Calculated properties

revPBE predicts that hexagonal VAl (P-6m2, hexagonal) has a density of states within about 0.2 eV of the Fermi level of 0.713 states/eV per atom and a mean Fermi velocity of 3.470 10⁵ m/s.

WC gives rhombohedral TaMoCSi (R3m, rhombohedral) (+1.6% equibiaxial strain in (0001)) a density of states within about 0.2 eV of the Fermi level of 0.799 states/eV per atom and a mean Fermi velocity of 3.654 10⁵ m/s.